First-principles data

Crystal	Space group	System	Functional	Remark	log₁₀[D(100 °C)/(m² s⁻¹)]	log₁₀[D(400 °C)/(m² s⁻¹)]	log₁₀[D(800 °C)/(m² s⁻¹)]	Arrhenius activation energy Ea of diffusion at 400 °C [eV]	Base-10 logarithm of the Arrhenius prefactor for diffusion in m²/s at 400 °C
Ta2N	P-31m	Br migration by the interstitial mechanism, in the slowest direction, along [001]	PBEsol + harmonic transition-state theory on rescaled r²SCAN geometries and vibrations	not checked against measurements; the lowest interstitial has a host atom off its site, which may take a high barrier to reach; in the undisturbed crystal it would dissolve less, bind to vacancies more strongly and perhaps move faster; the small cell strains the interstitial, raising its energy; the small cell strains the saddle, raising its energy; most of the impurity would be trapped at vacancies, so a measured diffusivity would be lower; reaching this path from the most stable site may cost more	-39.3	-24.9	-18.2	2.39	-7.0
hexagonal NbB2 (niobium diboride)	P6/mmm	O hopping between interstitial positions, in the slowest direction, along [001]	r²SCAN + harmonic transition-state theory	not checked against measurements; the real crystal is probably full of vacancies, unlike this ideal one; most of the impurity would be trapped at vacancies, so a measured diffusivity would be lower	-24.2	-16.2	-12.4	1.34	-6.2
tetragonal TiAl (titanium aluminide)	P4/mmm	Ar hopping between interstitial positions, in the slowest direction, along [001]	RPBE + harmonic transition-state theory on rescaled r²SCAN geometries and vibrations	not checked against measurements; run without spin, though r2SCAN would give the crystal moments; most of the impurity would be trapped at vacancies, so a measured diffusivity would be lower; reaching this path from the most stable site may cost more	-20.5	-13.9	-10.9	1.10	-5.6